Computed values

Ge4Ni6Y (P-6m2) / r2SCAN meta-GGA / stiffness coefficient c11: 239 GPa / stiffness coefficient c12: 138 GPa / stiffness coefficient c13: 116 GPa / stiffness coefficient c33: 256 GPa / stiffness coefficient c44: 66.3 GPa
BaAm(PO4)2 (C2/c) / r2SCAN meta-GGA / valence-band effective DOS at room temperature: 6.5e+20 per cm³ / ΔE to next VB (same spin): 0.00 eV / energy separation between the spin-up and spin-down valence-band maxima: 0.48 eV
CaSc2Zn9 (R-3m) / r2SCAN meta-GGA / average volume per atom: 16.7 Å³/atom
NaNbF6 (R-3) / r2SCAN meta-GGA / ΔE_hull: 0.0 meV/atom / cohesive energy of the solid: 4.96 eV per atom / density: 2.75 g cm⁻³
FeRbTe2 (C2/c) / r2SCAN+rVV10 / formation energy from the elements: -0.63 eV per atom
AlCSc2Sn (P4/mmm) / r2SCAN meta-GGA / bulk elastic modulus: 110 GPa
Ni2CoTi3(PO4)6 (P1) / r2SCAN+U / formation energy from the elements: -2.52 eV per atom
CoFeAlO4 (P4122) / r2SCAN+U shifted to the HSE06 gap / photon energy at which the direct absorption coefficient reaches 1 μm⁻¹: 3.49 eV / calculated absorption onset relative to the band gap: 0.93 eV / photon energy at which the direct absorption coefficient reaches 10 μm⁻¹: 3.85 eV / direct-transition absorption coefficient α(589 nm): 0.00 per μm / photovoltaic efficiency limit of a 0.5 μm film from direct optical transitions: 1.0 %
GaMg14Zn (Amm2) / r2SCAN meta-GGA / Re(ε) at 633 nm: -34 / imaginary part of the dielectric constant at a wavelength of 633 nm: 13
Ir3Ni5 (P4/mmm), Mössbauer hyperfine parameters of 193Ir / r2SCAN meta-GGA / average isomer shift relative to Ir metal: 0.34 mm/s
Ba2Pd4RhSb3 (P-4m2) / r2SCAN meta-GGA / Ba 5p electron count per atom (filled states): 6.0 / centroid of the occupied Ba 5p PDOS (E_F = 0): -13.32 eV / Rh 4d electron count per atom (filled states): 8.5 / centroid of the occupied Rh 4d PDOS (E_F = 0): -1.66 eV / Pd 4d electron count per atom (filled states): 9.4 / centroid of the occupied Pd 4d PDOS (E_F = 0): -3.16 eV
Cl18CsGdNb6 (R3) / r2SCAN+rVV10 / Gd NQCC (absolute value): 57.2 MHz / highest pure quadrupole resonance frequency of gadolinium: 28.6 MHz
CuSiY2 (Amm2) / r2SCAN meta-GGA / formation energy from the elements: -0.59 eV per atom
BaSrRh4Sn2 (P-6m2) / r2SCAN meta-GGA / spectral position of the reflectivity minimum: 510 nm / reflectance at the dip: 45 %
C7H8ClNO2 (P21/c) / r2SCAN+rVV10 / conduction-band effective mass at 22° from the a axis: 1.9 m₀ / m_e* at 11° from [101]: 2.5 m₀ / electron effective mass along b: 10 m₀
ZrNiRuAl (F-43m) / r2SCAN meta-GGA / absorption cross section per unit volume of a small sphere in water from 400 to 700 nm: 11 μm²/μm³ / absorption cross section per unit volume of a small sphere in water from 700 to 1350 nm: 6.3 μm²/μm³
Hf2P2Pd (P63/mmc) / r2SCAN meta-GGA / calculated band gap: 0.00 eV
Cu6FePd12 (R-3) / r2SCAN meta-GGA / average Bader charge of Fe: 0.87 e / average Bader charge of Pd: -0.20 e / average Bader charge of Cu: 0.25 e
rubidium hexafluorophosphate (R-3m) / HSE06 hybrid DFT / calculated minimum direct band gap: 10.05 eV / calculated fundamental gap including spin–orbit effects: 9.95 eV
Sr2PdSi2 (C2/m) / r2SCAN meta-GGA / avg. Bader vol. (Sr): 20.2 Å^3 / avg. Bader vol. (Pd): 27.3 Å^3 / avg. Bader vol. (Si): 28.9 Å^3
C28H20CuN6O8S2 (P-1) / HSE06 hybrid DFT / calculated minimum direct band gap: 2.59 eV
Fe2O6SnTl (P1) / r2SCAN+U / worst-axis resistivity scaling figure of merit ρ_0 × λ: 779 ×10⁻¹⁶ Ω m² / transport spin polarisation: -32 %
AgCr4MnS8 (F-43m) / r2SCAN meta-GGA (remark: metallic, and in good metals electrons carry most of the heat) / bulk-to-shear modulus ratio: 3.35 / speed of sound (longitudinal): 5.57 km/s / transverse sound velocity: 2.57 km/s / Debye-averaged speed of sound: 2.90 km/s / Debye characteristic temperature: 326 K / theoretical minimum κ_L: 0.85 W m-1 K-1
NdCo9Si4 (I4/mcm) / r2SCAN meta-GGA / worst-axis resistivity scaling figure of merit ρ_0 × λ: 30.2 ×10⁻¹⁶ Ω m² / transport spin polarisation: 96 %